Calculated properties

CdP2 (Pna21), neutral Cd vacancy, 24-atom cell, Cd-rich by r2SCAN -> formation energy 2.9 eV
rhombohedral NaLiTa<sub>2</sub>O<sub>6</sub> (R3) by MACE-MPA-0 (machine-learned potential) -> bulk modulus B<sub>0</sub> 71 GPa